| Formula | Space group | Case | Theory | Remark | Result |
|---|---|---|---|---|---|
| the gas-phase protolysis Ir(acac)(CO)2 + H2O2 → Ir(OOH)(CO)2 + Hacac | - | Hacac: acetylacetone (enol), acac: acetylacetonate | PBE0-D3(BJ)//ωB97X-D3(BJ) | the same calculation in ωB97M-V missed its lab check on activation energies; the saddle lies below the separated products; part of the path wasn't followed, so the barrier may be higher | activation enthalpy at 298 K (from separated reactants, singlet path) 34.5 kJ/mol |
| pristine W(110) | - | reaction Ru(EtCp)(NC4H4) → Ru(EtCp)* + NC4H4* (Ru(EtCp)(NC4H4) = (ethylcyclopentadienyl)(pyrrolyl)ruthenium), 1.13 nm² surface unit cell | rev-vdW-DF2//r2SCAN+rVV10 | not checked against measurements | reaction energy (from the separated reactants to the adsorbed products, with the surface annealed) -4.63 eV |
| La2Pd2Pb | No. 127 | crystal structure from r2SCAN | DFT-PBEsol | - | mean Fermi velocity 4.87 ×10⁵ m/s |
| α-cristobalite SiO2(101) surface with a single-silanol density of 4.9 nm⁻² | - | reaction O-AlEt2* + H2O → O-AlEt(OH)* + C2H6 (co-reactant's ligand exchange; following O-H* + AlEt3 → O-AlEt2* + C2H6; the grafted Al is bonded to one O and one OH of the surface), surface cell area 1.63 nm² | r2SCAN+rVV10 | - | lower bound on the transition state's imaginary frequency 1128 cm-1 |
| [Al(N(CH3)2)3Cl] adsorbed on the CoAl(110) slab with both Al and Co in its terminating layer | - | - | RPBE//rev-vdW-DF2 | the same calculation in rev-vdW-DF2 missed its lab check | formation energy (against Al(s), CH4(g), NH3(g), HCl(g) and H2(g)) 5.68 eV |
| gas-phase dissociative ionization e⁻ + BMe(OH) → B(OH)⁺ + CH3 + 2 e⁻ | - | - | B2GP-PLYP-D3(BJ)//ωB97X-D3(BJ) | not checked against measurements | thermochemical threshold energy at 0 K 11.93 eV |
| Cu_In in free-standing monolayer InSe | - | - | hybrid DFT (HSE06) | the defect holds the carrier little better than the perfect sheet does; a charge is only barely stable; such values missed their lab check | transition level above valence band (+2/+1) -0.23 eV; transition level below conduction band (+2/+1) 2.50 eV; transition level relative to the vacuum level (+2/+1) -6.67 eV |
| isolated neutral As–Pb atom pair | - | lowest-energy state found, zero impact parameter, as a function of c.m. collision energy | scalar-relativistic Hartree-Fock | not checked against measurements | distance of closest approach (at 300 eV) 0.947 Å; distance of closest approach (at 1000 eV) 0.701 Å; distance of closest approach (at 3000 eV) 0.512 Å |
| amorphous In-Ga-Zn oxide (In:Ga:Zn = 2:1:1) | - | Zn atom (bonded to 4 O; 3.44 Å from the defect) at an O vacancy holding one H (charge -1; as H on metal; the missing O was bonded to 1 Ga and 2 Zn; nearest metals Zn at 1.6 Å, Ga at 1.6 Å, Zn at 2.2 Å, Zn at 2.6 Å and In at 3.3 Å) | LAK on r2SCAN geometries | such values missed their lab check; a learned potential made the glass; the structure isn't a minimum in HSE06; it may ionize in a larger cell; metals trap two of the electrons, and in HSE06 such forms are almost never as stable as charge +1 | quadrupole coupling C_Q of ⁶⁷Zn -10.5 MHz |
| H interstitial in low-density amorphous InGaZnO4 (4.75 g/cm³) | - | mean across sites | DD-PBE0 | a learned potential made the glass; only 16 of 32 sites gave a value; leaves out levels buried in the valence band, so may be too shallow | filled Kohn-Sham level of H relative to the conduction band minimum (charge -1) -3.62 eV |
| Si(100)-(2×1):H surface (initially one H per dimer atom) with HF added at a coverage of 2.5 nm⁻² | - | recoil ejection of SiF3 from the surface, SiF3 recoiling as a unit along the outward normal, bound to the surface by 1 Si–Si bond, its Si initially 0.93 Å below the uppermost atom, 1.18 nm² supercell at 0 K | r2SCAN+rVV10 on r2SCAN geometries | the same calculation in r2SCAN missed its lab check on differences between elements' cohesive energies | frozen-atom removal energy (to take neutral SiF3 far away with every atom frozen) 3.12 eV |
| the gas-phase reaction Sn(tBu)4 → SnH(tBu)3 + Me2C=CH2 | - | - | r2SCAN-D4//PBE0-D3(BJ) | not checked against measurements | reaction enthalpy at 298 K 71.5 kJ/mol |
| monoclinic ZrO2 | P21/c | S on O's site, on the O site with 3 Zr neighbours at a mean 2.09 Å, net spin 0 μB at charge +4 and 1 μB at charge +3 | r2SCAN + one-dimensional multiphonon theory with HSE06 coupling | it has rearranged away from the named sites; one charge is never the lowest (negative U); one vibration describes it poorly; other routes probably dominate; depends on where the coupling is taken; such values missed their lab check badly, and real capture can be far faster | direct multiphonon capture cross-section at 300 K (electron capture at charge +4) 4.2e-16 cm² |
| gaseous AlF2I | - | N2 bath gas at 100 Pa, reactant at 10 Pa | unimolecular rate theory on r2SCAN-D4//PBE0-D3(BJ) | the same calculation in ωB97M-V missed its lab check on main-group rates | log10 of an upper bound on the total one-step unimolecular decomposition rate in s⁻¹ (100 °C) -32.1; log10 of an upper bound on the total one-step unimolecular decomposition rate in s⁻¹ (200 °C) -22.8; log10 of an upper bound on the total one-step unimolecular decomposition rate in s⁻¹ (300 °C) -16.8; log10 of an upper bound on the total one-step unimolecular decomposition rate in s⁻¹ (400 °C) -12.6 |
| polar orthorhombic (Pca21) HfO2 with Gd on 12.5% of the cation sites and Nb on 12.5% of the cation sites | - | σ = 0, single SQS configuration, Hf24Gd4Nb4O64 | r2SCAN+rVV10 | - | mean Bader charge of Gd 2.20 e; mean Bader charge of Hf 2.73 e; mean Bader charge of Nb 2.87 e; mean Bader charge of O -1.34 e |
| AlH(CH3)2F/RhAl(110) with mixed Al/Rh termination | - | - | rev-vdW-DF2 | a pose with a barely broken bond is lower; some starts fell apart, so it may be short-lived | shortest bond from adsorbate Al to surface Rh 2.76 Å; shortest bond from adsorbate Al to surface Al 3.02 Å; shortest bond from adsorbate F to surface Al 1.85 Å; shortest bond from adsorbate H to surface Rh 1.64 Å; Al-C bond length within the adsorbate 1.97 Å; Al-F bond length within the adsorbate 1.85 Å |